First-principles data

r2SCAN+rVV10 predicts that C22H24Eu2O16 (space group P-1) has a n(C 2p) per atom summed over filled states of 2.6, a band center ε_2p − E<sub>VBM</sub> of occupied C states of -4.40 eV, a n(O 2p) per atom summed over filled states of 4.8 and a band center ε_2p − E<sub>VBM</sub> of occupied O states of -3.14 eV.